Simulation summary

Task: estimate the HSE06 result for cubic Th2Al16Cu12TlNaO48 (F23).
Answer: calculated band gap 2.74 eV

Q: What does r²SCAN+rVV10 give for Tm2O2(CN2) (P-3m1) (remark: 4f levels left out)?
A: The calculated band gap is 4.34 eV.

Q: What does r²SCAN+rVV10 give for the tetragonal W3Ta2Zr2O2 (110) surface (I4/mmm)?
A: The WF is 4.29 eV.

Task: estimate the r²SCAN+rVV10 result for triclinic Sn6AlIn11Zn5MnSb24 (P1).
Answer: calculated band gap 0.19 eV

Task: estimate the r2SCAN result for tetragonal Co4Mn2Y3 (I4_1/amd).
Answer: ΔE_f -0.09 eV atom⁻¹

Task: estimate the r2SCAN result for orthorhombic Al14Pd32Ta3TiZr8 (Cmm2).
Answer: ΔE_f -0.78 eV atom⁻¹

Task: estimate the r²SCAN, against HSE06's band edges result for a substitutional Na impurity at the Sr site in beta-strontium hafnium sulfide.
Answer: donor CTL below the CB minimum 1.87 eV, dopant acceptor ionization energy E_A − E_V 0.45 eV and trap depth of the deepest defect level, relative to the nearest band edge 0.45 eV

Q: What does r2SCAN give for tetragonal Co7CaSi3 (I4/mmm) (remark: the magnetic order is undecided)?
A: The net spin moment is 0.82 μB per atom.

Q: What does r2SCAN give for rhombohedral Sn3AuRh (R3m)?
A: The ΔE_f is -0.24 eV atom⁻¹.

Q: What does r2SCAN give for the (310) surface of Ca7CuZn8O16 (P21)?
A: The surface energy σ is 1.12 J/m^2.

Task: estimate the r2SCAN result for the (103) surface of LiTa3Os4 (I4/mmm).
Answer: WF 4.08 eV

Q: What does r2SCAN give for Ga3VO7 (R3m)?
A: The D_calc is 4.73 g cm⁻³, the E_compound − E_competing phases is 22 meV per atom and the cohesive energy is 5.21 eV atom⁻¹.